compound  symmetry  functional  E<sub>f</sub> [eV per atom]
ilmenite-type lithium metaarsenate  -  DFT-HSE06  -1.62
W3MoC3  P63mc  DFT-r2SCAN  -0.07
scandium(II) oxide  Pmmn, no. 59  DFT-r2SCAN  -3.14
Al<sub>7</sub>Te<sub>10</sub>  R32, no. 155  r2SCAN+rVV10  -0.52
y-YDS  -  DFT-r2SCAN  -3.50
ScWOF<sub>5</sub>  I4/m, no. 87  r2SCAN+U  -3.32
MgNiGa<sub>2</sub>Al<sub>11</sub>  I4mm, no. 107  DFT-r2SCAN  -0.08
LiSc7B8O4  P-3m1  DFT-r2SCAN  -1.81
Ca<sub>2</sub>Pd<sub>6</sub>Be  Fm-3m, no. 225  DFT-r2SCAN  -0.66
BaAu  Cmcm  DFT-r2SCAN  -0.79
In<sub>2</sub>AlAs<sub>3</sub>  I-4m2, no. 119  HSEsol  -0.42
LuMg<sub>2</sub>S<sub>3</sub>  P-3m1, no. 164  r2SCAN+rVV10  -1.77